## AsCsH$_2$ [Cm, No. 8], (010) slab, film thickness 5.9 Å
HSE results
surface energy: 0.12 J/m2

## CuNiRhZn [F$\bar{4}$3m, No. 216], (110) slab, film thickness 4.1 Å
r2SCAN+rVV10 results
surface energy: 2.01 J/m2

## BiNbO4 [C2/c], (010) surface, 5.6 Å film
r2SCAN+D3(BJ)-ATM results
surface energy: 0.98 J/m2

## Ag$_4$Al$_7$ [C2/m, No. 12], (001) slab, film thickness 6.6 Å
r²SCAN results
surface energy: 1.02 J/m2

## Al$_2$BaO$_8$Ti$_2$ [P$\bar{3}$, No. 147], (10$\bar{1}$1) slab, film thickness 8.2 Å
HSEsol+SOC results
remark: doubtful: it includes the strain energy of another functional's geometry
surface energy: 0.82 J/m2

## N$_5$Zr$_4$ [I4/m, No. 87], (100) slab, film thickness 7.2 Å
GGA-PBEsol results
surface energy: 1.60 J/m2

## CsClF6 [R-3], (11-20) surface, 3.9 Å film
r2SCAN+SOC results
remark: doubtful: it includes the strain energy of another functional's geometry
surface energy: 0.11 J/m2

## MgNiSc$_2$ [P4/mmm, No. 123], (110) slab, film thickness 4.5 Å
r2SCAN+rVV10 results
surface energy: 1.29 J/m2

## CuGe$_2$Hf$_2$ [C2/m, No. 12], (010) slab, film thickness 5.7 Å
GGA-PBEsol results
surface energy: 2.14 J/m2

## AlCa$_4$Sn$_3$ [I4/mcm, No. 140], (101) slab, film thickness 10.6 Å
HSE results
remark: doubtful: it includes the strain energy of another functional's geometry
surface energy: 0.79 J/m2

## CHf$_2$N$_4$Ti$_3$ [I4mm, No. 107], (110) slab, film thickness 8.7 Å
r²SCAN results
surface energy: 1.49 J/m2

## CaInLaZn [F$\bar{4}$3m, No. 216], (110) slab, film thickness 5.3 Å
r²SCAN results
surface energy: 0.76 J/m2

## Al$_2$Co$_3$Ga$_2$ [R$\bar{3}$m, No. 166], (10$\bar{1}$1) slab, film thickness 10.2 Å
LDA results
remark: doubtful: it includes the strain energy of another functional's geometry
surface energy: 2.25 J/m2

## InPt$_2$Sr$_2$ [C2/c, No. 15], (100) slab, film thickness 14.9 Å
HSE results
remark: doubtful: it includes the strain energy of another functional's geometry
surface energy: 0.82 J/m2

## Ru$_4$Ta$_5$W [P4/mmm, No. 123], (110) slab, film thickness 6.8 Å
MACE-MPA-0 (machine-learned potential) results
surface energy: 2.15 J/m2

## BiMg$_8$ [I4/mmm, No. 139], (100) slab, film thickness 14.6 Å
r²SCAN results
surface energy: 0.75 J/m2

## As$_2$CoO$_6$ [P$\bar{3}$1m, No. 162], (11$\bar{2}$0) slab, film thickness 4.8 Å
PET-OMat-S (machine-learned potential) results
remark: not the ground state
surface energy: 0.97 J/m2

## Fe$_2$MnNi$_2$ [R$\bar{3}$m, No. 166], (0001) slab, film thickness 4.0 Å
LDA results
remark: doubtful: it includes the strain energy of another functional's geometry
surface energy: 2.70 J/m2

## Au2Ga2Sb [P63/mmc], (0001) surface, 6.4 Å film
GGA-PBEsol results
surface energy: 0.73 J/m2

## AuNbRh [I4mm, No. 107], (110) slab, film thickness 11.9 Å
PET-MAD-S 1.6 (machine-learned potential) results
surface energy: 1.78 J/m2

## germanium(II) telluride (GeTe) [P4/m, No. 83], (100) slab, film thickness 11.1 Å
vdW-DF3-opt2 results
surface energy: 0.19 J/m2

## PbTe2 [Pnnm], (001) surface, 11.8 Å film
GGA-PBEsol results
surface energy: 0.25 J/m2

## AlHPRb [P6$_3$mc, No. 186], (11$\bar{2}$0) slab, film thickness 9.9 Å
HSE results
surface energy: 0.48 J/m2

## Cr$_4$Mo$_3$ [I4/mmm, No. 139], (110) slab, film thickness 8.4 Å
GGA-PBEsol results
surface energy: 3.11 J/m2